First-principles data

Cu_W substitutional defect at the (114) symmetric [1-10]-tilt grain boundary in C11b WSi2, one solute atom per 0.82 nm²; DFT (r2SCAN) (remark: not checked against measurements); minimum segregation energy over all sites, relative to a substitutional site in bulk WSi2 (negative if bound): -1.78 eV